Formula  Symmetry  Theory  Calculated band gap [eV]  measured
zinc-blende CdTe  F-43m  HSE06  1.6  band gap 1.45 eV (bulk)
WV2O8  C2  r2SCANh  2.2  -